Within DFT-r2SCAN, Ti4PdCu in Cmmm is found to have a nearest neighbours (Ti–Cu) of 2.73 Å and a nearest neighbours (Ti–Pd) of 2.73 Å.
Within DFT-r2SCAN, Sr2Au4In3Bi in P-4m2 is found to have a unscreened plasma energy of free electrons of 4.49 eV, a least unscreened plasma energy over polarisations of 2.78 eV, a lowest plasmon of 10.63 eV, a plasmonic quality −ε1/ε2 at 633 nm of 0.76, a sunlight absorbed by an opaque piece of 32 % and a daylight through a 10 nm film of 36 %.
CsBaMn2I8 in P-3 was studied in r2SCAN+U+rVV10, where its states at Fermi level with spin-orbit coupling equals 0.48 per eV per atom.
YCuPH in P4/nmm was studied in DFT-r2SCAN, where its formation energy equals -0.95 eV per atom.
Cs2Hg(NO3)2 in C2/m was studied in DFT-r2SCAN, where its energy above hull equals 49 meV/atom, its cohesive energy equals 3.51 eV/atom, its density equals 4.21 g/cm³ and its formation energy with spin-orbit coupling equals -0.918 eV/atom.
Within DFT-r2SCAN, the Mössbauer hyperfine parameters of 119Sn in Sc3PtSn3 in C2/m is found to have a mean isomer shift against CaSnO3 or SnO2 of 1.79 mm/s.
RbK2MnS4 in I-42m was studied in r2SCAN+rVV10, where its volume equals 30.5 Å³ per atom.
Within DFT-HSE06, ZnCrSiO5 in P-1 is found to have a calculated least direct gap of 1.80 eV.
AcMgAgP2 in P3m1 was studied in r2SCAN shifted to the HSE06 gap, where its refractive index at long wavelengths equals 3.19, its electronic permittivity equals 10.2, its refractive index at 589 nm equals 4.19, its birefringence at long wavelengths equals 0.013, its birefringence at 589 nm equals 0.010 and its onset of direct absorption at 1 per μm equals 2.00 eV.
CdZnTeSe in Cc was studied in r2SCAN+rVV10, where its electron density of states mass equals 0.11 m_e, its effective density of conduction states at 300 K equals 8.5e+17 per cm³, its distance to the next conduction band equals 1.46 eV, its hole mass equals 0.49 m_e, its hole density of states mass equals 0.69 m_e and its effective density of valence states at 300 K equals 1.4e+19 per cm³.
Within DFT-r2SCAN, NiCu3 in Pmmn is found to have a states at the Fermi level of 0.40 per eV per atom.
La3MnGa3 in C2/m was studied in DFT-r2SCAN, where its calculated band gap equals 0.00 eV.